With transition-state theory on r2SCAN+rVV10, we obtain for H2O adsorbed on a full inhibitor layer of acetic acid (bound by AcOH + OH* → C2H3O2* + H2O; 3.4 per nm²) on amorphous WO3 with 4.1 OH per nm² (a model of tungsten's native oxide) (1.46 nm² cell) (remark: this method missed its lab check on layers' densities and losses; one patch of a glass that a learned potential made) an E_a(molecular desorption, 250 °C) in the Arrhenius rate law of 0.79 eV, a log10 A (s⁻¹), molecular desorption, 250 °C of 16.8, a base-10 logarithm of the rate constant for desorption of the intact molecule in s⁻¹ at 150 °C of 7.3, a base-10 logarithm of the rate constant for desorption of the intact molecule in s⁻¹ at 250 °C of 9.2, a base-10 logarithm of the rate constant for desorption of the intact molecule in s⁻¹ at 350 °C of 10.4 and a base-10 logarithm of the rate constant for desorption of the intact molecule in s⁻¹ at 450 °C of 11.2.

Calculations on Rh(EtCp)(chd) adsorbed on Rh(211) (chd: 1,3-cyclohexadiene) with RPBE//rev-vdW-DF2 (remark: the same calculation in rev-vdW-DF2 missed its lab check) yield an E_ads (negative if bound) of -0.45 eV and a formation energy (reference species: Rh(s), CH4(g), H2(g)) of 15.01 eV.

With LAK on r2SCAN geometries, we obtain for an In atom (neighbours O at 2.03, 2.12 and 2.17 Å; H at 1.71 Å; nearest metal Zn at 3.03 Å; 1.71 Å from the defect) at an O vacancy holding two H (charge 0; as two H on metals; the missing O was bonded to 2 In and 1 Zn; nearest metals In at 2.1 Å, In at 2.5 Å, Zn at 2.5 Å, Zn at 2.6 Å and Zn at 3.7 Å) in underdense amorphous InGaZnO4 of density 4.75 g/cm³ (remark: such values missed their lab check, which had only other elements; a learned potential made the glass) a quadrupole coupling constant C_Q of ¹¹⁵In of -442 MHz and an EFG tensor asymmetry of 0.14.

With RPBE on r2SCAN geometries, we obtain for an aluminum substitutional on boron in tantalum diboride (TaB2) (P6/mmm, no. 191) (remark: not checked against measurements) a defect formation energy of dissolved Al, chemical potentials fixed by bulk Al and bulk B of 3.94 eV.

Calculations on the reaction cyclo[CH(SiI)CHCHCHCH]* → (Cp)* + SiI* on Co/Si-terminated CoSi(100) with RPBE//rev-vdW-DF2 (remark: not checked against measurements) yield an energy of reaction with all species adsorbed separately of -0.03 eV.

Calculations on tetrakis(ethylmethylamido)hafnium adsorbed on NH2/NH3-terminated AlN(0001), with NH2 on 3/4 and NH3 on 1/4 of the topmost Al atoms (1.00 nm² cell, gas at 10 Pa) with transition-state theory on r2SCAN+rVV10 (remark: not checked against measurements; crowded by its periodic images; the polar slab has an unscreened field) yield a base-10 logarithm of the equilibrium fractional coverage of the intact adsorbate at 250 °C, without reactions of -7.2.

Calculations on the step from cyclo[CCHCHCH(O)CHCH]* and O* (initial state) to cyclo[CCCHCH(O)CHCH]* and OH* (final state) on the Mo(110) facet with harmonic transition-state theory on r2SCAN+rVV10//rev-vdW-DF2 (remark: the same calculation in rev-vdW-DF2 missed its lab check on barriers) yield a lg(k_f/s⁻¹) at 200 °C, site-normalised, unit coverages of -1.7, a lg(k_f/s⁻¹) at 300 °C, site-normalised, unit coverages of 0.9, a lg(k_f/s⁻¹) at 400 °C, site-normalised, unit coverages of 2.7 and a lg(k_rev/s⁻¹) at 300 °C, site-normalised, unit coverages of 5.4.

Calculations on self-trapped holes (a peroxide at charge +2) in amorphous In-Zn oxide (In:Zn = 2:1) (on atoms within a few Å of an O site at the top of the valence band, originally bonded to Zn at 1.89 Å, Zn at 1.90 Å, Zn at 1.94 Å, Zn at 2.02 Å) with HSE06 (relaxed in HSE06) (remark: a learned potential made the glass; not checked against measurements, and a related check on crystals missed; one site in one model) yield an E_CBM - E(+2/0) of 1.13 eV and an E(+2/0) - E_VBM of 0.81 eV.